Formula & Symmetry & Functional & Result \\
\hline
Eu$_6$IO$_{12}$ & R$\bar{3}$ & r2SCAN & μ_Eu 6.05 μB \\
ScTi & Amm2 & r2SCAN & net magnetic moment μ 0.01 μ_B/atom \\
Nb6SnBi & Pm-3 & r2SCAN & principal component of the electric field gradient at the niobium site -3.97 ×10²¹ V/m²; asymmetry parameter η of the Nb EFG tensor 0.19; magnitude of C$_Q$(Nb) 30.7 MHz; highest ν$_{NQR}$(Nb) 5.10 MHz; principal component of the electric field gradient at the tin site 0.00 ×10²¹ V/m²; principal component of the electric field gradient at the bismuth site 0.00 ×10²¹ V/m² \\
cadmium tin chloride CdSnCl$_4$ & P2/m & r2SCAN+rVV10 & average QTAIM atomic volume of Cd 16.2 Å3; average QTAIM atomic volume of Sn 22.6 Å3; average QTAIM atomic volume of Cl 30.7 Å3 \\
Ba2PtAgN & P4/mmm & r2SCAN+rVV10 & reflectance dip wavelength 560 nm; minimum reflectance of the dip 34 % \\
Hf-Co-Zn compound Hf$_4$CoZn$_3$ & P4/mmm & r2SCAN & number of 5d electrons per hafnium atom in filled states 3.5; occupied Hf 5d band centre relative to E$_F$ -2.07 eV; number of 3d electrons per cobalt atom in filled states 7.7; occupied Co 3d band centre relative to E$_F$ -2.52 eV; number of 3d electrons per zinc atom in filled states 9.9; occupied Zn 3d band centre relative to E$_F$ -7.40 eV \\
Ta$_3$SBr$_4$Cl$_3$ & P3m1 & r2SCAN+rVV10 & minimum Ta–S interatomic distance 2.39 Å; minimum Ta–Cl interatomic distance 2.41 Å; minimum Ta–Br interatomic distance 2.67 Å \\
FeCaOS & P6$_3$mc & r2SCAN & stiffness matrix element C$_{11}$ 127 GPa; stiffness matrix element C$_{12}$ 56.5 GPa; stiffness matrix element C$_{13}$ 58.3 GPa; stiffness matrix element C$_{33}$ 101 GPa; stiffness matrix element C$_{44}$ 33.5 GPa \\
V2SiC & P63/mmc & r2SCAN & mean net atomic charge of V from Bader analysis 1.24 e; mean net atomic charge of Si from Bader analysis -0.77 e; mean net atomic charge of C from Bader analysis -1.71 e \\
YCu2Ga3 & C2/m & r2SCAN & average QTAIM atomic volume of Y 16.0 Å3; average QTAIM atomic volume of Cu 15.9 Å3; average QTAIM atomic volume of Ga 17.2 Å3 \\
GdReH9 & P63/mmc & r2SCAN & in-plane electron effective mass m*$_{ab}$ 2.8 mₑ; effective mass of electrons along the crystallographic c axis 2.2 mₑ \\
SrCaAgSi3 & Fmmm & r2SCAN & E$_{form}$ -0.52 eV/atom \\